Task: estimate the TASK on r²SCAN geometries result for rhombohedral InGaZnO4 (R3m) with Ta substituting for 11.1% of the Zn (1.4×10²¹ dopants per cm³) (crystal with Ga and Zn in separate layers, periodic array of neutral dopants, at the undoped r2SCAN lattice, site symmetry m, no spin-orbit coupling) (remark: not checked against measurements; another form is close in energy, and other methods may prefer it).
Answer: mean energy of the third-lowest majority-spin Ta d level in the conduction band (above the valence band edge) 6.17 eV, bottom of the third-lowest majority-spin Ta d level in the conduction band (above the valence band edge) 5.90 eV, top of the third-lowest majority-spin Ta d level in the conduction band (above the valence band edge) 6.36 eV, filling of the third-lowest majority-spin Ta d level in the conduction band 0.0 % and share on Ta of the third-lowest majority-spin Ta d level in the conduction band 42 %